Computed values

rhombohedral Y3Ag2Al7 (space group No. 166) | r2SCAN | mass density: 4.80 g cm⁻³ | E_hull (compound itself excluded from the hull): -30 meV/atom | cohesion energy: 4.10 eV atom⁻¹ | density of states at the Fermi level: 0.35 per eV per atom
orthorhombic Na2SnO2 (space group No. 60) | HSE06 | calculated direct gap Eg^dir: 3.06 eV
hexagonal CaNi2Si (space group No. 194) | phonons alone in PBEsol, at 300 K | electron mean free path λ (300 K): 9.4 nm
trigonal ZnHfN2 (space group No. 156) | HSE06 | calculated energy band gap: 3.36 eV
monoclinic ordered Hf0.5Zr0.5Se0.5S2.5 (space group No. 6) | HSE06+D3 | heat of formation: -1.40 eV atom⁻¹
monoclinic Li2Ca(SO4)2 (space group No. 15) | r2SCAN | mass density: 2.65 g cm⁻³ | cohesion energy: 4.78 eV atom⁻¹
orthorhombic Na2BaPt (space group No. 63) | r2SCAN | width of the energy window where the principal components of Re ε differ in sign: 0.00 eV | chroma √(a*² + b*²): 15 | CIE L*: 75 | redness (a*): 3 | CIELAB yellow-blue coordinate b*: 15 | lowest principal plasma energy: 1.86 eV
Na4SnSe4 (space group P-421c) | r2SCAN+rVV10 | volume per atom: 26.4 Å^3/atom